Calculated properties

TiMoRu2 (Cmcm) | HISS | density of states within about 0.2 eV of the Fermi level 0.521 states/eV per atom
orthorhombic ordered Ge$_{0.5}$Si$_{2.5}$C (Amm2), at a pressure of 3 GPa | vdW-DF3-opt2 | density of states within about 0.2 eV of the Fermi level 0.116 states/eV per atom